Simulation summary

r2SCAN+D3(BJ) gives a neutral V-on-Ag antisite in AgVF6 (P42/mcm) (32-atom cell, from the pure elements) (remark: doubtful: it includes the strain energy of another functional's geometry) a formation energy of -4.61 eV. PBEsol gives a neutral N vacancy in Zr6CN2 (P-31m) (27-atom cell, from the pure elements) a formation energy of 4.34 eV. HSE06 predicts that the point defect Au_{i}^0 in ScAuO3 (Cmmm) (vs. pure elements, 30 atoms/cell) (remark: doubtful: it includes the strain energy of another functional's geometry) has a formation energy of 4.10 eV. r2SCAN+rVV10 gives the point defect Ti_{Al}^0 in Ti3Pd4Al (Pmma) (vs. pure elements, 32 atoms/cell) (remark: doubtful: it includes the strain energy of another functional's geometry) a formation energy of 0.45 eV. r2SCAN gives a neutral Ru-on-Al antisite in Y3RuAl3Sn2 (P31m) (27-atom cell, from the pure elements) a formation energy of 1.41 eV. LDA gives the point defect V_{Ag}^0 in CaYAgAl (F-43m) (vs. pure elements, 32 atoms/cell) (remark: doubtful: it includes the strain energy of another functional's geometry) a formation energy of 1.35 eV. HSE06 gives the point defect Al_{Ti}^0 in Ti6Ir7Al16 (Fm-3m) (vs. pure elements, 29 atoms/cell) (remark: doubtful: it includes the strain energy of another functional's geometry) a formation energy of -0.01 eV. HSE06+D3(BJ) gives a neutral S-on-Se antisite (site 2 of 2) in In3Se2S (C2/m) (36-atom cell, from the pure elements) (remark: doubtful: it includes the strain energy of another functional's geometry) a formation energy of -0.14 eV. BEEF-vdW gives the point defect V_{Sb}^0 in MnNi5Sb (P4/mmm) (vs. pure elements, 28 atoms/cell) (remark: doubtful: it includes the strain energy of another functional's geometry) a formation energy of 2.70 eV. PBEsol predicts that the point defect Si_{i}^0 in ordered Ge0.125Si0.875 (C2/m) (48-atom simulation cell, Ge-rich chemical potentials) (remark: doubtful) has a formation energy of 3.15 eV. HSE06 predicts that a neutral Ge vacancy (next to 1 C) in Ge2Si2C (Cm) (50-atom cell, from the pure elements) (remark: doubtful: it includes the strain energy of another functional's geometry) has a formation energy of 2.73 eV. MACE-MPA-0 (machine-learned potential) predicts that the point defect V_{Ga}^0 (site 2 of 8) in ordered GaP0.875As0.125 (P3m1) (vs. pure elements, 48 atoms/cell) has a formation energy of 3.09 eV. rVV10 predicts that the point defect Cl_{N}^0 in VNCl4 (P-1) (vs. pure elements, 36 atoms/cell) has a formation energy of -0.65 eV. PBEsol gives the point defect V_{La}^0 in La6In2NO (Fm-3m) (vs. pure elements, 40 atoms/cell) (remark: doubtful) a formation energy of 2.38 eV. BEEF-vdW gives the point defect V_{In}^0 (site 1 of 2) in Sc3In2AlN6 (Pmm2) (vs. pure elements, 48 atoms/cell) (remark: doubtful: it includes the strain energy of another functional's geometry) a formation energy of 3.63 eV. r2SCAN-L predicts that a neutral Ag-on-Se antisite in Ag3AsSe4 (P-43m) (32-atom cell, from the pure elements) (remark: doubtful: it includes the strain energy of another functional's geometry) has a formation energy of 0.83 eV. HSE06 gives the point defect Cs_{i}^0 in CsLiHgSe2 (C2/m) (vs. pure elements, 30 atoms/cell) (remark: doubtful: it includes the strain energy of another functional's geometry) a formation energy of 1.97 eV. HSE06 predicts that the point defect V_{La}^0 (next to 8 Cu and 4 Pd) in La2PdCu3 (Fmmm) (vs. pure elements, 36 atoms/cell) (remark: doubtful: it includes the strain energy of another functional's geometry) has a formation energy of 3.53 eV. r2SCAN gives a neutral Hf vacancy in Hf4Mn (I4/m) (25-atom cell, Hf-rich) a formation energy of 2.73 eV. r2SCAN predicts that the point defect Si_{Ga}^0 in PtGaSi (P4/nmm) (vs. pure elements, 24 atoms/cell) has a formation energy of 0.26 eV. r2SCAN gives the point defect H_{i}^0 in TaNb7N5 (Amm2) (vs. pure elements, 26 atoms/cell) a formation energy of -0.24 eV. WC gives the point defect V_{Si}^0 in Ge5Si2 (Imma) (28-atom simulation cell, Si-rich chemical potentials) (remark: doubtful: a label or description may not fit the structure that was computed) a formation energy of 2.07 eV. r2SCAN+SOC gives the point defect V_{W}^0 in ordered W0.8Mo0.2 (I4/m) (25-atom simulation cell, W-rich chemical potentials) (remark: doubtful: it includes the strain energy of another functional's geometry) a formation energy of 3.56 eV. r2SCAN+rVV10 predicts that the point defect N_{i}^0 in Mg2Ni3Si Laves phase (vs. pure elements, 24 atoms/cell) has a formation energy of 1.01 eV. SCAN predicts that the point defect V_{Tl}^0 in TlBr (Cmcm) (24-atom simulation cell, Br-rich chemical potentials) (remark: doubtful: it includes the strain energy of another functional's geometry) has a formation energy of 0.22 eV. rVV10 gives the point defect V_{Pt}^0 (site 1 of 2) in TiPt4S10 (P-3m1) (vs. pure elements, 45 atoms/cell) a formation energy of 4.30 eV. r2SCAN gives the point defect V_{Nb}^0 in a sheet of NbSn2S6 (vs. pure elements, 36 atoms/cell) a formation energy of 7.39 eV. PET-OMat-S (machine-learned potential) predicts that the point defect B_{i}^0 in MnFe3N4 (I-42m) (vs. pure elements, 32 atoms/cell) has a formation energy of 1.17 eV. r2SCAN+SOC gives the point defect V_{Pd}^0 in Zr4PdAg (P4/mmm) (vs. pure elements, 24 atoms/cell) (remark: doubtful: it includes the strain energy of another functional's geometry) a formation energy of 2.28 eV. r2SCAN+SOC gives the point defect V_{Ge}^0 (3-fold site) in Ni2Zr3Ge4 (C2/m) (vs. pure elements, 27 atoms/cell) (remark: doubtful: it includes the strain energy of another functional's geometry) a formation energy of 2.63 eV. PBEsol predicts that a neutral Ga-on-Sc antisite in Sc6Ga2O (Fm-3m) (36-atom cell, from the pure elements) has a formation energy of 0.48 eV. HSE06 gives the point defect Co_{Al}^0 (12-fold site) in HfCoAl5 (P4/mmm) (vs. pure elements, 28 atoms/cell) (remark: doubtful: it includes the strain energy of another functional's geometry) a formation energy of 0.14 eV.